First-principles data

- antipolar orthorhombic (Pbca) HfO2 with Ge on 18.8% of the cation sites, stress-free, one quasi-random Hf26Ge6O64 cell: DFT-PBEsol (remark: not checked against measurements; the monoclinic phase is strongly distorted) energy relative to the monoclinic phase 111.8 meV per formula unit
- P42/nmc tetragonal ZrO2 containing 12.5% silicon on the metal sites, stress-free, one quasi-random Zr28Si4O64 cell: HSE06 on r2SCAN+rVV10 geometries (remark: the same calculation in r2SCAN+rVV10 missed its lab check; the monoclinic phase is strongly distorted; a more distorted form of the stress-free monoclinic phase is lower; the tetragonal cell is distorted, and is tetragonal only on average) energy relative to the monoclinic phase -49.2 meV per formula unit